r²SCAN run on a-InGaZnO (In:Ga:Zn = 3:2:1), In atom (bonded to 5 O; 3.59 Å from the defect) at interstitial H (charge +1; as a hydroxyl; nearest metals Zn at 2.3 Å, In at 2.4 Å, In at 2.6 Å, In at 2.7 Å and In at 3.5 Å) (remark: such values missed their lab check, which had only other elements; a learned potential made the glass) finished: ¹¹⁵In NMR quadrupolar coupling parameter C_Q = 154 MHz, quadrupole asymmetry parameter η = 0.59
HSE06 on r2SCAN geometries run on amorphous In-Zn oxide (In:Zn = 2:1), In atom (bonded to 6 O; 3.94 Å from the defect) at an O vacancy holding one H (charge +1; as H on metal; the missing O was bonded to 3 In and 1 Zn; nearest metals Zn at 2.0 Å, In at 2.1 Å, In at 2.2 Å, In at 2.8 Å and In at 3.5 Å) (remark: such values missed their lab check, which had only other elements; a learned potential made the glass) finished: ¹¹⁵In NMR quadrupolar coupling parameter C_Q = 235 MHz
HSE06 on r2SCAN geometries run on a-InGaZnO (In:Ga:Zn = 3:1:1), In atom (bonded to 6 O at 2.11 to 2.30 Å), defect-free quenched configuration #5 (remark: such values missed their lab check, which had only other elements; a learned potential made the glass) finished: ¹¹⁵In NMR quadrupolar coupling parameter C_Q = 170 MHz
LAK on r2SCAN geometries run on amorphous In-Ga-Zn oxide (In:Ga:Zn = 10:1:1), In atom (bonded to 5 O; 2.86 Å from the defect) at interstitial H (charge -1; as a hydroxyl; nearest metals Ga at 2.5 Å, In at 2.7 Å, In at 2.9 Å, In at 2.9 Å and In at 2.9 Å) (remark: such values missed their lab check, which had only other elements; a learned potential made the glass; metals trap two of the electrons, and in HSE06 such forms are almost never as stable as charge +1) finished: ¹¹⁵In NMR quadrupolar coupling parameter C_Q = 183 MHz